Formula & Symmetry & Method & Result \\
\hline
LiOH & P4/nmm & hybrid DFT (HSE06) & calculated direct band gap 5.94 eV \\
InLiPdTi & F-43m, no. 216 & hybrid DFT (HSE06) & calculated direct band gap 1.38 eV \\
GeO₄SrZn & I-4, no. 82 & hybrid DFT (HSE06) & calculated direct band gap 4.77 eV; density 4.71 g cm⁻³; decomposition energy ΔE_d (compound minus competing phases) 62 meV per atom \\
AsRhS & Pmn2₁, no. 31 & hybrid DFT (HSE06) & calculated direct band gap 1.78 eV \\
Cs₂O₅Te₂ & Amm2, no. 38 & hybrid DFT (HSE06) & calculated direct band gap 3.17 eV; density 4.78 g cm⁻³; decomposition energy ΔE_d (compound minus competing phases) 30 meV per atom \\
ThSe3 & P21/m & hybrid DFT (HSE06) & calculated direct band gap 1.92 eV \\
BaO₉Si₃Ti & P-6c2, no. 188 & hybrid DFT (HSE06) & calculated direct band gap 5.11 eV \\
F₄MgTl₂ & I4/mmm, no. 139 & hybrid DFT (HSE06) & calculated direct band gap 4.70 eV \\
O₂PScSr₂ & I4/mmm, no. 139 & hybrid DFT (HSE06) & calculated direct band gap 0.21 eV; density 4.33 g cm⁻³ \\
K₂Li₄Te₅ & Immm, no. 71 & DFT (r2SCAN) & calculated direct band gap 0.42 eV \\
HLi₅N₂ & Imm2, no. 44 & hybrid DFT (HSE06) & calculated direct band gap 2.49 eV \\
Li₂MgN₂Zn & R3m, no. 160 & hybrid DFT (HSE06) & calculated direct band gap 2.68 eV \\
F₁₀GeHg₃Ti & P2₁, no. 4 & hybrid DFT (HSE06) & calculated direct band gap 3.43 eV \\
AuCuS & Cmme, no. 67 & hybrid DFT (HSE06) & calculated direct band gap 2.58 eV \\
IInTe & P2₁/c, no. 14 & hybrid DFT (HSE06) & calculated direct band gap 2.30 eV \\
sodium orthogermanate & I-4, no. 82 & DFT (r2SCAN) & calculated direct band gap 2.91 eV \\